DFT results

When P-3m1 MgI2(0001) on C2/c SrSiO3(10-1) is calculated with r2SCAN+rVV10 with HSE06 band edges, the valence band offset E$_{v}$(MgI$_{2}$) − E$_{v}$(SrSiO$_{3}$) is 1.28 eV and the conduction band offset E$_{c}$(MgI$_{2}$) − E$_{c}$(SrSiO$_{3}$) is -1.04 eV.

We ran r2SCAN+rVV10 with HSE06 band edges on R-3m NaRhO2(10-14) on Fm-3m NaCl(100) and found that its valence band offset E$_{v}$(NaRhO$_{2}$) − E$_{v}$(NaCl) is 2.98 eV and its conduction band offset E$_{c}$(NaRhO$_{2}$) − E$_{c}$(NaCl) is -0.456 eV.